DFT-r2SCAN run on monoclinic CaMg3Ge8O20 (space group Pm) finished: mean separation ⟨d⟩ between calcium and its 8 closest neighbors = 2.417 Å, mean separation ⟨d⟩ between magnesium and its 8 closest neighbors = 2.370 Å